First-principles data

reaction Ru(dmpd)2* + O* → Ru(CH3C(CH)CHC(CH2)CH3)(dmpd)* + OH* on Ru(0001), dmpd: 2,4-dimethylpentadienyl
functional: optB88-vdW//rev-vdW-DF2
remark: this method puts whole depositions too far uphill
ΔE$_{rxn}$ (species adsorbed separately): -2.05 eV